* monoclinic titanium palladium silicide Ti₃PdSi₄ in Pm, monoclinic: DFT (r2SCAN) shortest distance from Pd to its first shell of neighbours 2.472 Å, longest distance from Pd to its first shell of neighbours 2.893 Å
* monoclinic Co₁₀Pd₅Ni intermetallic in Pm, monoclinic: DFT-PBEsol shortest distance from Pd to its first shell of neighbours 2.525 Å, longest distance from Pd to its first shell of neighbours 2.711 Å
* monoclinic PtPdGeSi in Pm, monoclinic: DFT-PBEsol shortest distance from Pd to its first shell of neighbours 2.436 Å, longest distance from Pd to its first shell of neighbours 3.035 Å
* monoclinic PdAu₄ intermetallic in C2/m, monoclinic: DFT-PBEsol shortest distance from Pd to its first shell of neighbours 2.819 Å, longest distance from Pd to its first shell of neighbours 2.906 Å
* NiPdSi2 in P21, +4.5% biaxial strain in the (100) plane: DFT (r2SCAN) (remark: doubtful) shortest distance from Pd to its first shell of neighbours 2.399 Å, longest distance from Pd to its first shell of neighbours 3.521 Å
* monoclinic Fe₉CoPtPd intermetallic in Pm, monoclinic: DFT-PBEsol shortest distance from Pd to its first shell of neighbours 2.469 Å, longest distance from Pd to its first shell of neighbours 3.111 Å
* monoclinic Pd₅Ge₂Si₃ in C2/m, monoclinic: DFT-PBEsol shortest distance from Pd to its first shell of neighbours 2.359 Å, longest distance from Pd to its first shell of neighbours 2.938 Å